| crystal | system | method | remark | log K_eq at 25 °C |
|---|---|---|---|---|
| reaction [Si(OH)4] + C3H6O3 ⇌ [Si(C3H5O3)(OH)3] + H2O in aqueous solution | ligand, in any protonation state: L-lactate | DLPNO-CCSD(T)/CBS//B3LYP-D4 plus ωB97M-V/SMD solvation with no outer waters | not checked against measurements, and ωB97M-V/SMD's mean absolute error on binding constants is 8.1 log units | -2.5 |